Compound, Symmetry, Functional, Result
K(NH3)2Cl, "C2/c, No. 15", r²SCAN+rVV10, mean Bader charge on potassium atoms 0.86 e; mean Bader charge on nitrogen atoms -1.18 e; mean Bader charge on hydrogen atoms 0.39 e; mean Bader charge on chlorine atoms -0.82 e
double perovskite Sr2YBiO6, -, DFT-r2SCAN, mean Bader charge on strontium atoms 1.62 e; mean Bader charge on yttrium atoms 2.22 e; mean Bader charge on bismuth atoms 2.60 e; mean Bader charge on oxygen atoms -1.34 e
Zn2Br3Cl, Pmm2, r²SCAN+rVV10, mean Bader charge on zinc atoms 1.06 e; mean Bader charge on bromine atoms -0.51 e; mean Bader charge on chlorine atoms -0.60 e